First-principles data

PET-OMAD-S (machine-learned potential) gives InMgZr2 (#123) a ΔH_f of -0.2 eV per atom.

PBEsol predicts that Ga4P2AsSb (I-4) has a cell volume per atom of 23 A^3/atom.

r2SCAN predicts that PbSnTe2 (#187) ((2+2) SL) has a DOS near E_F (about ±0.4 eV) of 0.126 states/eV per atom.

HSE06 gives AlCu2GaN2Sr2 (#99) ((1+1) SL) a calculated bandgap energy of 0.0 eV.

LDA predicts that CoFe2Mn (#123) ((1+1) SL) (remark: doubtful: it includes the strain energy of another functional's geometry) has a ΔH_f of 0.1 eV per atom.

PET-OMAD-S (machine-learned potential) predicts that Re2AlGaSi2 (P4mm) (1 + 1 superlattice) has a compression modulus of 202 GPa.

PBEsol gives Ag2BrClCsI (#38) ((1+1) SL) a cell volume per atom of 34 A^3/atom.

PBEsol gives GaNiV6 (#200) ((1+1) SL) a cell volume per atom of 13 A^3/atom.

PBEsol predicts that N4NbSc2Ta (#156) ((3+3) SL) has a cell volume per atom of 11 A^3/atom.

PET-OMat-S (machine-learned potential) gives CoNiPt2 (#47) ((1+1) SL) a compression modulus of 189 GPa.

r2SCAN+rVV10 predicts that CrB-type SiY has a DOS near E_F (about ±0.4 eV) of 0.492 states/eV per atom.

HSE06 gives Ba2MgSe4Sr (#10) a ΔH_f of -2.0 eV per atom.

r2SCAN gives P2SiZn (#160) a ρ_calc of 3.380 g/cm3, an average distance from each atom to its closest neighbor of 2.243 Å, a cell length a of 3.782 Å, a lattice constant c of 18.49 Å and an average nearest-neighbor distance around Si (CN = 4) of 2.317 Å. As measured, P2SiZn (I-42d) has a density of 3.39 g/cm³ (X-ray).

AM05 gives rutile GeO2 (P42/mnm) a median optical excitation energy of 9.696 eV.

rVV10 gives HfNbSe2Te2 (P3m1) a cell volume per atom of 27 A^3/atom.

LDA (VWN) predicts that CoFePt2 (#25) has a DOS near E_F (about ±0.4 eV) of 0.981 states/eV per atom, a spin polarization around the Fermi energy of -31.78 % and a largest on-site spin moment of 2.952 μB.

HSE06 predicts that CoCr3Ta2 (#166) has a calculated bandgap energy of 0.0 eV.

r2SCAN gives Ge4HfTi (#38) a cell volume per atom of 17 A^3/atom.

PET-OMAD-S (machine-learned potential) predicts that Mg2YAg (F-43m) has an aggregate compressional wave velocity V_P of 4.145 km s⁻¹, a polycrystalline shear wave velocity of 2.145 km s⁻¹ and a Θ_D (elastic) of 256.5 K.

PBEsol predicts that Ag2Cu2ScSn (#115) ((2+2) SL) has a calculated bandgap energy of 0.0 eV.

HSE06 predicts that CMoNTi (#164) has a calculated bandgap energy of 0.0 eV.

GAM predicts that AuNi2Pd3 (#65) (remark: doubtful: it includes the strain energy of another functional's geometry) has a ΔH_f of 0.1 eV per atom.

HSE06 gives AgAl2Au (#6) ((1+1) SL) a ΔH_f of -0.2 eV per atom.

MACE-MPA-0 (machine-learned potential) predicts that Cu3MoNi3Ta (#156) ((2+2) SL) has a compression modulus of 177 GPa.